DFT results

According to DFT-PBE, ReRu3 [P63/mmc, no. 194] has a lattice constant a of 5.464 Å, a lattice constant c of 4.323 Å, a density of 14.54 g/cm³, a mean distance to the nearest neighbour of 2.672 Å and a shortest distance between two atoms of 2.672 Å.

At the DFT-PBEsol level, the zinc-blende CuCl(110) surface [F-43m, no. 216] (13.1 Å film) (remark: doubtful: the cells may differ in a second way, such as a distortion that only some of them made, so their differences needn't come from the stated change) shows an ionization energy of 5.3 eV.

According to DFT-r2SCAN, Sc3AlN4 [Cmmm] has a lattice constant a of 6.217 Å, a lattice constant b of 8.850 Å and a lattice constant c of 3.117 Å.

At the MACE-MPA-0 (machine-learned potential) level, MgCd2ZnS3O [Pm] shows a formation energy of -1.0 eV per atom.

According to DFT-PBEsol, a neutral vacancy on the Li sublattice (4-fold site) in alpha-LiH2N [I-4, no. 82] (32-atom cell, from the pure elements) has a formation energy of 3.7 eV.

At the HSE06@PBE level, the cubic GaN(110) surface (6.4 Å film) shows an ionization energy of 6.7 eV. Measurements on GaN (P63mc) find an ionisation energy of 7.5 eV (p-type; sum of electron affinity and band gap).

At the DFT-PBE level, the YFe2Si2(100) surface [I4/mmm, no. 139] (3.9 Å film) (remark: doubtful: it includes the strain energy of another functional's geometry) shows a surface energy of 2.2 J/m².

According to r2SCAN+D3(BJ), neutral antisite S on the W sublattice (next to 6 S) in ordered WS1.5Se0.5 [P3m1, no. 156] (24-atom cell) (remark: doubtful: the moment doesn't fit the electron count, so bands are partly filled on this k-mesh) has a net spin moment of the cell of 1.126 μB and a largest spin moment on one atom of 0.181 μB.

At the PET-OMat-S+D3(BJ) (machine-learned potential) level, ordered Hf0.5Zr0.5Se2 [C2/m, no. 12] shows a formation energy of -1.3 eV per atom.

According to DFT-PBEsol, a Bi-on-Sb substitution in BaPtSb [P-6m2, no. 187] (1 in 8) has a lattice constant a of 4.558 Å, a lattice constant c of 4.876 Å, a mean distance from the doped site to its 3 nearest neighbours of 2.719 Å and a change in volume per atom of 0.637 %.

According to DFT-PBEsol, a neutral Si-on-Pt antisite (4-fold site) in Pt2Si [P31m] (27-atom cell) has a mean outward shift of the defect site's first shell of neighbours of 0.285 Å and a largest shift of a host atom of 0.869 Å.

At the DFT-PBE level, the Si2CGe(11-20) surface [P3m1, no. 156] (6.9 Å film) shows a mean distance to the nearest neighbour of 2.006 Å, a distance between the film's outermost nuclei of 6.850 Å and a shortest distance between two atoms of 1.832 Å.

According to DFT-PBEsol, neutral antisite Ni on the Si sublattice (10-fold site) in PdNiSi4 [R-3m, no. 166] (24-atom cell) has a mean outward shift of the defect site's first shell of neighbours of -0.043 Å and a largest shift of a host atom of 0.164 Å.

At the DFT (LDA) level, the NbMn(010) surface [Cmmm, no. 65] (11.1 Å film) (remark: doubtful: it includes the strain energy of another functional's geometry) shows a surface energy of 2.5 J/m².

According to HSE03, a sheet of FeCl3 (remark: not the ground state) has a largest spin moment on one atom of 4.091 μB.

At the DFT (LDA) level, the (100) surface of TiSi [Cmmm] (7.2 Å film) (remark: doubtful: it includes the strain energy of another functional's geometry) shows a surface energy of 2.0 J/m².

According to DFT-PBE, neutral Li in an interstitial position in ordered Si0.5Ge0.5 [Pmma, no. 51] (32-atom cell) has a largest shift of a host atom of 0.088 Å.

According to vdW-DF-cx, a neutral vacancy on the Ge sublattice in beta-Ge3N4 (28-atom cell) has a net spin moment of the cell of 4 μB and a largest spin moment on one atom of 0.722 μB.

At the PBE+D3(BJ) level, ordered In0.75Ga0.25Se [Pm, no. 6] shows a hole mass (harmonic mean over directions) of 0.120 m_e.

According to DFT-PBEsol, the (11-20) surface of HgGaAlO4 [R3m] (4.7 Å film) has a mean distance to the nearest neighbour of 1.832 Å, a distance between the film's outermost nuclei of 5.350 Å and a shortest distance between two atoms of 1.742 Å.

According to PET-MAD-S 1.6 (machine-learned potential), an In-on-Sn substitution in BeSnAs2 [R3m, no. 160] (1 in 7) has a substitution energy of -0.2 eV.

According to DFT-r2SCAN, the ordered Sc0.5In0.5N(010) surface [Pmmn, no. 59] (6.9 Å film) has an ionization energy of 4.2 eV.

According to WC, a Cd-on-Zn substitution in ZnPb [Pm-3m, no. 221] (1 in 16) has a density of states within about 0.4 eV of the Fermi level of 0.458 states/eV per atom.

According to DFT-PBEsol, the (100) surface of matlockite (PbFCl) [P4/nmm] (6.1 Å film) has an ionization energy of 6.3 eV.

According to HSE06@PBE, the (010) surface of GaAl2P2As [Imm2] (9.8 Å film) has a calculated smallest direct gap of 1.880 eV.

According to PET-OMAD-S (machine-learned potential), Ga2Te3 [Cc, no. 9] has a volume of 31 Å³ per atom.

According to DFT-PBEsol, a neutral vacancy on the H sublattice in BaTlSiH [P3m1, no. 156] (36-atom cell) (remark: doubtful) has a net spin moment of the cell of 0.171 μB and a largest spin moment on one atom of 0.010 μB.

According to DFT-PBE, ordered Nb0.8Ta0.2N [Amm2, no. 38] has a lattice constant a of 2.881 Å, a lattice constant b of 14.77 Å, a lattice constant c of 5.117 Å, a density of 9.498 g/cm³, a mean distance to the nearest neighbour of 2.226 Å and a mean distance from N to its 6 nearest neighbours of 2.232 Å.

At the PBE+D3(BJ) level, CdCl2 [R-3m] (remark: doubtful) shows a hole mass (harmonic mean over directions) of 1.353 m_e.

At the PBEsol+D3(BJ) level, a neutral vacancy on the P sublattice (next to 1 B) in GaAl6BP8 [P-42m, no. 111] (32-atom cell) (remark: doubtful: the moment doesn't fit the electron count, so bands are partly filled on this k-mesh) shows a net spin moment of the cell of 0.743 μB and a largest spin moment on one atom of 0.049 μB.

At the rev-vdW-DF2 level, an In-on-Sn substitution (next to 6 S) in ZrSnS2Se2 [P3m1, no. 156] (1 in 6) shows a calculated widest gap near the Fermi level of 0.324 eV and a calculated gap between filled and empty levels of 0.000 eV.

At the PET-OMat-S (machine-learned potential) level, Na2Li2SeS3 [P3m1, no. 156] shows a formation energy of -0.9 eV per atom.